compound  case  functional  remark  d(B–F) at the TS (bond formed) [angstrom]  R(B-Pt) in the transition-state geometry, bond broken [angstrom]  R(F-Pt) in the transition-state geometry, bond broken [angstrom]  lower bound on the magnitude of the imaginary frequency at the transition state [1/cm]
bare Pt(111) surface  reaction F* + BF2* → BF3 (ligand's removal by a reducing agent's fragment; following BF3 → BF2* + F*; the grafted B is bonded to one Pt of the surface), A = 1.07 nm² per surface cell  r2SCAN+rVV10  its electronic state is in doubt; the saddle may be that of another motion  4.14  2.00  2.06  72